DFT-PBEsol run on CoY6I10 (P-1), neutral Li interstitial, 34-atom cell, from the pure elements finished: ΔE_f = -0.79 eV
MACE-MPA-0 (machine-learned potential) run on RuAgO3 (Pmmm), neutral Ru vacancy, 30-atom cell, from the pure elements finished: ΔE_f = 3.59 eV
MACE-MPA-0 (machine-learned potential) run on PtSc3C (Imma), neutral Pt-on-Sc antisite defect (15-fold site), 30-atom cell, from the pure elements finished: ΔE_f = 0.33 eV
DFT-r2SCAN run on Bi2Ba4O (P21/m), neutral vacancy on the Ba sublattice (site 2 of 3), 28-atom cell, from the pure elements (remark: doubtful: the cell, or its vacuum, may be too small for this result) finished: ΔE_f = 3.50 eV
DFT-PBEsol run on La2Ni3IrSn4 (P-4m2), neutral La vacancy, 30-atom cell, from the pure elements finished: ΔE_f = 4.24 eV
DFT-r2SCAN run on ZnHgCd3S5 (P1), neutral Zn-on-Cd antisite defect (site 1 of 3), 30-atom cell, from the pure elements finished: ΔE_f = -0.23 eV
DFT-PBEsol run on Zn8Hf (I4/mmm), neutral H interstitial, 27-atom cell, Hf-rich finished: ΔE_f = 0.14 eV
MACE-MPA-0 (machine-learned potential) run on Hf2GeSiO8 (C2), neutral vacancy on the O sublattice (next to 1 Si), 24-atom cell, from the pure elements finished: ΔE_f = 5.87 eV
r2SCAN-L run on PtRu2Sc3 (P-3m1), neutral Ru-on-Sc antisite defect (next to 4 Pt and 4 Ru), 36-atom cell, from the pure elements (remark: doubtful: it includes the strain energy of another functional's geometry) finished: ΔE_f = 2.79 eV
TM run on PbCa2I6 (P-31m), neutral interstitial I, 27-atom cell, from the pure elements (remark: doubtful: it includes the strain energy of another functional's geometry) finished: ΔE_f = 1.37 eV
OFR2 run on Ru2TaTi3 (P4/mmm), neutral Ta-on-Ru antisite defect, 24-atom cell, from the pure elements (remark: doubtful: it includes the strain energy of another functional's geometry) finished: ΔE_f = 2.33 eV
mBEEF run on SnW2TaS8 (P3m1), neutral vacancy on the W sublattice (site 1 of 2), 36-atom cell, from the pure elements (remark: doubtful: it includes the strain energy of another functional's geometry) finished: ΔE_f = 4.78 eV
DFT-r2SCAN run on BaSrCa2Pt (P4/mmm), neutral B interstitial, 30-atom cell, from the pure elements finished: ΔE_f = 1.41 eV
DFT-HSE06 run on MnS2O6F2 (P-3), neutral vacancy on the O sublattice, 33-atom cell, from the pure elements (remark: doubtful: it includes the strain energy of another functional's geometry) finished: ΔE_f = 2.59 eV
r2SCAN+rVV10 run on TiSnS3Se (P3m1), neutral O interstitial, 36-atom cell, from the pure elements (remark: doubtful: it includes the strain energy of another functional's geometry) finished: ΔE_f = -1.02 eV
MACE-MPA-0 (machine-learned potential) run on Ni3TiSi4 (Pmc21), neutral vacancy on the Ni sublattice (12-fold site), 32-atom cell, from the pure elements finished: ΔE_f = 1.69 eV
DFT-PBEsol run on Sn5Cd4GeO16 (P-1), neutral interstitial Ge, 26-atom cell, from the pure elements finished: ΔE_f = 0.61 eV
rVV10 run on Mo3WSe2Te6 (Cm), neutral W-on-Mo antisite defect (site 2 of 3), 24-atom cell, from the pure elements finished: ΔE_f = 0.51 eV
r2SCAN+rVV10 run on Ru2CoPtAl4 (Cmmm), neutral Pt-on-Ru antisite, 32-atom cell, from the pure elements finished: ΔE_f = -1.13 eV
DFT-r2SCAN run on Ti5Al2C2N (R-3m), neutral Al vacancy, 40-atom cell, from the pure elements finished: ΔE_f = 3.18 eV
DFT (LDA) run on Li2SiO3 (Cmc21), neutral H interstitial, 36-atom cell, from the pure elements (remark: doubtful: it includes the strain energy of another functional's geometry) finished: ΔE_f = 3.30 eV
DFT-PBEsol run on RaB2PbO6 (R-3), neutral vacancy on the B sublattice, 30-atom cell, from the pure elements finished: ΔE_f = 10.05 eV
DFT-PBEsol run on ZnNaSb (P4/nmm), neutral Zn-on-Na antisite defect, under -1.5% of biaxial strain in the (001) plane, 24-atom cell, from the pure elements finished: ΔE_f = 1.76 eV
DFT-PBEsol run on InNaGe (F-43m), neutral interstitial Ge, 24-atom cell, from the pure elements finished: ΔE_f = 1.54 eV
DFT (LDA) run on In3GaAl4N8 (Cm), neutral N vacancy (site 2 of 8), 32-atom cell, from the pure elements (remark: doubtful: it includes the strain energy of another functional's geometry) finished: ΔE_f = 4.26 eV
SevenNet-0 (machine-learned potential) run on PdPtHfSc (F-43m), neutral vacancy on the Hf sublattice, 32-atom cell, from the pure elements finished: ΔE_f = 0.93 eV
DFT-PBEsol run on Ga3AsSb2 (Pmm2), neutral As-on-Sb antisite defect (site 3 of 3), 24-atom cell, from the pure elements finished: ΔE_f = -0.23 eV
DFT-r2SCAN run on Sr2Cs2PAs (P4mm), neutral vacancy on the Sr sublattice, 24-atom cell, from the pure elements finished: ΔE_f = 4.18 eV
DFT-PBEsol run on NbCsP2O8 (C2/m), neutral interstitial P, 36-atom cell, from the pure elements finished: ΔE_f = 3.14 eV
vdW-DF3-opt1 run on MgCdZnO3 (C2/m), neutral Cd-on-Zn antisite, 36-atom cell, from the pure elements (remark: doubtful: it includes the strain energy of another functional's geometry) finished: ΔE_f = 1.06 eV
PET-MAD-S 1.6 (machine-learned potential) run on Au3Ag3In2 (P3m1), neutral Ag-on-In antisite (next to 3 Ag and 6 In), 32-atom cell, from the pure elements finished: ΔE_f = -0.35 eV
DFT-PBEsol run on Rh5Sc2P2 (P4/mmm), neutral Sc-on-P antisite defect, 36-atom cell, from the pure elements finished: ΔE_f = 2.80 eV